Calculated properties

An O atom (neighbours In at 2.16 Å (which has 5 O), In at 2.16 Å (5 O), In at 2.23 Å (5 O), In at 2.28 Å (5 O); 2.29 Å from the defect) at an O vacancy (charge +2; the missing O was bonded to 4 In; nearest metals In at 2.2 Å, In at 2.4 Å, In at 2.4 Å, In at 2.7 Å and In at 4.0 Å) in amorphous form of In<sub>2</sub>O<sub>3</sub> was studied in r²SCAN (remark: not checked against measurements; a learned potential made the glass; without the cell's charged background, about 0.2 eV higher per unit of positive charge; with the core hole its sign may differ), where its initial-state oxygen 1s core-electron binding energy minus its mean value in the film without defects equals 0.72 eV and its defect-induced initial-state shift in the O 1s binding energy of the same atom equals 0.54 eV.

Within r²SCAN, an O atom (bonded to 3 Zn; 1.80 Å from the defect) at interstitial H (charge -1; as a hydroxyl; nearest metals Zn at 2.4 Å, Zn at 2.4 Å, Zn at 2.6 Å, Zn at 2.6 Å and Zn at 3.3 Å) in amorphous Ga-Zn oxide (Ga:Zn = 1:5) (remark: not checked against measurements; a learned potential made the glass; it may ionize in a larger cell; metals trap two of the electrons, and in HSE06 such forms are almost never as stable as charge +1; includes a lasting rearrangement of the glass; without the cell's charged background, about 0.2 eV higher per unit of positive charge; with the core hole its sign may differ) is found to have an initial-state oxygen 1s core-electron binding energy minus its mean value in the film without defects of -0.18 eV and a defect-induced initial-state shift in the O 1s binding energy of the same atom of 0.19 eV.

Within r²SCAN, an O atom (bonded to 1 In, 1 Ga and 2 Zn; 2.80 Å from the defect) at an O vacancy (charge 0; the missing O was bonded to 2 Ga and 1 Zn; nearest metals Zn at 1.6 Å, Ga at 1.8 Å, Ga at 1.8 Å, Zn at 3.2 Å and In at 3.4 Å) in amorphous InGaZnO4 (cooled at 270 K/ps) (remark: not checked against measurements; a learned potential made the glass; with the core hole its sign may differ) is found to have an initial-state oxygen 1s core-electron binding energy minus its mean value in the film without defects of -0.21 eV and a defect-induced initial-state shift in the O 1s binding energy of the same atom of 0.19 eV.

Within r²SCAN, an O atom (bonded to 2 In and 2 Zn; 3.73 Å from the defect) at interstitial H (charge -1; as H on metal; nearest metals In at 1.7 Å, Ga at 1.9 Å, Zn at 2.9 Å, Ga at 3.0 Å and Ga at 3.2 Å) in In-Ga-Zn oxide (amorphous, 3:1:2 metal atomic ratio) (remark: not checked against measurements; a learned potential made the glass; usually not the lowest form at this charge; without the cell's charged background, about 0.2 eV higher per unit of positive charge; with the core hole its sign may differ) is found to have an initial-state oxygen 1s core-electron binding energy minus its mean value in the film without defects of 0.05 eV and a defect-induced initial-state shift in the O 1s binding energy of the same atom of 0.15 eV.

An O atom (bonded to 2 In and 2 Zn; 3.42 Å from the defect) at an O vacancy (charge 0; the missing O was bonded to 4 In; nearest metals In at 1.7 Å, In at 1.9 Å, In at 2.1 Å, In at 2.6 Å and Zn at 3.2 Å) in In-Ga-Zn oxide (amorphous, 5:1:3 metal atomic ratio) was studied in r²SCAN (remark: not checked against measurements; a learned potential made the glass; it may ionize in a larger cell; with the core hole its sign may differ), where its initial-state oxygen 1s core-electron binding energy minus its mean value in the film without defects equals -0.18 eV and its defect-induced initial-state shift in the O 1s binding energy of the same atom equals -0.17 eV.

An O atom (bonded to 2 Ga and 1 Zn; 2.96 Å from the defect) at an O vacancy holding one H (charge -1; as H on metal; the missing O was bonded to 3 Ga; nearest metals Ga at 1.9 Å, Ga at 1.9 Å, Ga at 2.3 Å, Zn at 3.2 Å and Ga at 3.3 Å) in amorphous Ga-Zn mixed oxide with a molar Ga-to-Zn ratio of 2:1 was studied in r²SCAN (remark: not checked against measurements; a learned potential made the glass; metals trap two of the electrons, and in HSE06 such forms are almost never as stable as charge +1; without the cell's charged background, about 0.2 eV higher per unit of positive charge; with the core hole its sign may differ), where its initial-state oxygen 1s core-electron binding energy minus its mean value in the film without defects equals 0.21 eV and its defect-induced initial-state shift in the O 1s binding energy of the same atom equals 0.21 eV.

An O atom (bonded to 3 In and 1 Zn; 3.63 Å from the defect) at interstitial H (charge -1; as H on metal; nearest metals Zn at 1.8 Å, In at 1.9 Å, Zn at 2.0 Å, Zn at 3.0 Å and In at 3.1 Å) in amorphous In-Zn mixed oxide with a molar In-to-Zn ratio of 1:1 was studied in r²SCAN (remark: not checked against measurements; a learned potential made the glass; it may ionize in a larger cell; usually not the lowest form at this charge; without the cell's charged background, about 0.2 eV higher per unit of positive charge; with the core hole its sign may differ), where its initial-state oxygen 1s core-electron binding energy minus its mean value in the film without defects equals -0.49 eV and its defect-induced initial-state shift in the O 1s binding energy of the same atom equals -0.04 eV.

An O atom (bonded to 2 In and 1 Zn; 3.53 Å from the defect) at an O vacancy (charge +2; the missing O was bonded to 2 In and 1 Zn; nearest metals Zn at 2.0 Å, In at 2.4 Å, In at 2.6 Å, In at 3.1 Å and Zn at 3.1 Å) in In-Ga-Zn oxide (amorphous, 4:2:3 metal atomic ratio) was studied in r²SCAN (remark: not checked against measurements; a learned potential made the glass; without the cell's charged background, about 0.2 eV higher per unit of positive charge; with the core hole its sign may differ), where its initial-state oxygen 1s core-electron binding energy minus its mean value in the film without defects equals 0.21 eV and its defect-induced initial-state shift in the O 1s binding energy of the same atom equals 0.06 eV.

Within r²SCAN, an O atom (bonded to 1 In, 1 Ga and 1 Zn; 3.24 Å from the defect) at an O vacancy holding one H (charge -1; as H on metal; the missing O was bonded to 2 In, 1 Ga and 1 Zn; nearest metals Zn at 1.9 Å, In at 2.0 Å, In at 2.5 Å, Ga at 2.6 Å and Zn at 3.2 Å) in In-Ga-Zn oxide (amorphous, 2:1:2 metal atomic ratio) (remark: not checked against measurements; a learned potential made the glass; metals trap two of the electrons, and in HSE06 such forms are almost never as stable as charge +1; without the cell's charged background, about 0.2 eV higher per unit of positive charge; with the core hole its sign may differ) is found to have an initial-state oxygen 1s core-electron binding energy minus its mean value in the film without defects of 0.04 eV and a defect-induced initial-state shift in the O 1s binding energy of the same atom of 0.01 eV.

An O atom (bonded to 1 In and 3 Zn; 3.67 Å from the defect) at interstitial H (charge -1; as a hydroxyl; nearest metals In at 2.4 Å, Zn at 2.5 Å, Zn at 2.6 Å, Zn at 2.8 Å and Zn at 2.9 Å) in amorphous In-Zn mixed oxide with a molar In-to-Zn ratio of 1:3 was studied in r²SCAN (remark: not checked against measurements; a learned potential made the glass; it may ionize in a larger cell; metals trap two of the electrons, and in HSE06 such forms are almost never as stable as charge +1; includes a lasting rearrangement of the glass; without the cell's charged background, about 0.2 eV higher per unit of positive charge; with the core hole its sign may differ), where its initial-state oxygen 1s core-electron binding energy minus its mean value in the film without defects equals 0.44 eV and its defect-induced initial-state shift in the O 1s binding energy of the same atom equals 0.05 eV.

Within r²SCAN, an O atom (bonded to 2 In and 2 Ga; 3.41 Å from the defect) at an O vacancy (charge 0; the missing O was bonded to 1 In and 2 Ga; nearest metals Ga at 1.6 Å, Ga at 1.8 Å, In at 2.2 Å, Ga at 3.2 Å and Ga at 3.5 Å) in amorphous In-Ga oxide (In:Ga = 1:2) (remark: not checked against measurements; a learned potential made the glass; with the core hole its sign may differ) is found to have an initial-state oxygen 1s core-electron binding energy minus its mean value in the film without defects of 0.52 eV and a defect-induced initial-state shift in the O 1s binding energy of the same atom of 0.16 eV.

An O atom (bonded to 1 In, 1 Ga and 1 Zn; 3.74 Å from the defect) at interstitial H (charge +1; as a hydroxyl; nearest metals In at 2.6 Å, In at 2.7 Å, In at 2.7 Å, Zn at 2.8 Å and Ga at 3.2 Å) in amorphous In-Ga-Zn oxide (In:Ga:Zn = 2:1:1) was studied in r²SCAN (remark: not checked against measurements; a learned potential made the glass; without the cell's charged background, about 0.2 eV higher per unit of positive charge; with the core hole its sign may differ), where its initial-state oxygen 1s core-electron binding energy minus its mean value in the film without defects equals -0.33 eV and its defect-induced initial-state shift in the O 1s binding energy of the same atom equals 0.12 eV.